Computed values

r²SCAN+rVV10 predicts that amorphous In72Sn28 oxide (remark: a learned potential made the glass; this method failed its lab check; its conductivities tend to be low) has a harmonic Allen-Feldman heat conductivity at room temperature of 0.814 W/(m·K) and a coefficient of thermal diffusivity at room temperature of 0.329 mm²/s. r²SCAN+rVV10 gives a-TiO₂-GeO₂-Al₂O₃ (molar ratio 53.6:37.2:9.3) (remark: a learned potential made the glass; this method failed its lab check; its conductivities tend to be low) a harmonic Allen-Feldman heat conductivity at room temperature of 0.960 W/(m·K) and a coefficient of thermal diffusivity at room temperature of 0.405 mm²/s. r²SCAN+rVV10 gives a-SnO₂-Ga₂O₃-Al₂O₃ (molar ratio 71:18.7:10.3) (remark: a learned potential made the glass; this method failed its lab check; its conductivities tend to be low) a harmonic Allen-Feldman heat conductivity at room temperature of 0.830 W/(m·K) and a coefficient of thermal diffusivity at room temperature of 0.333 mm²/s. r²SCAN+rVV10 predicts that a-Zr₀.₈₅La₀.₁₅O₁.₄N₀.₃₅ (remark: a learned potential made the glass; this method failed its lab check; its conductivities tend to be low) has a harmonic Allen-Feldman heat conductivity at room temperature of 0.918 W/(m·K) and a coefficient of thermal diffusivity at room temperature of 0.388 mm²/s. r²SCAN+rVV10 gives a-Se₈₃As₁₇ (remark: a learned potential made the glass; this method failed its lab check; its conductivities tend to be low) a harmonic Allen-Feldman heat conductivity at room temperature of 0.142 W/(m·K) and a coefficient of thermal diffusivity at room temperature of 0.109 mm²/s. r²SCAN+rVV10 predicts that a-ZrO₂-SiO₂ (molar ratio 61:39) (remark: a learned potential made the glass; this method failed its lab check; its conductivities tend to be low) has a harmonic Allen-Feldman heat conductivity at room temperature of 0.848 W/(m·K) and a coefficient of thermal diffusivity at room temperature of 0.383 mm²/s. r²SCAN+rVV10 predicts that amorphous Al62Hf38 oxide (remark: a learned potential made the glass; this method failed its lab check; its conductivities tend to be low) has a harmonic Allen-Feldman heat conductivity at room temperature of 0.954 W/(m·K) and a coefficient of thermal diffusivity at room temperature of 0.379 mm²/s. r²SCAN+rVV10 gives a-N₅₅Si₄₅ (density 2.714 g/cm³) (remark: a learned potential made the glass; this method failed its lab check; its conductivities tend to be low) a harmonic Allen-Feldman heat conductivity at room temperature of 1.27 W/(m·K) and a coefficient of thermal diffusivity at room temperature of 0.660 mm²/s.